Computed values

| compound | method | remark | distance to the closest Al atom at the energetically most favorable site [Å] | height h at the preferred adsorption site, above the top atom of the clean surface [Å] | size of the adatom's Hirshfeld spin moment at its lowest-energy binding site [Bohr magnetons] |
|---|---|---|---|---|---|
| a single Mo adatom on Al(111) with Bi in a quarter of its top layer | r2SCAN+rVV10 | a lower site may have been missed; the adatom is metastable, as it's lower once it enters or rearranges the surface; the adatom is partly embedded, or the surface buckles under it; the added element's arrangement is assumed | 2.48 | 0.60 | 0.73 |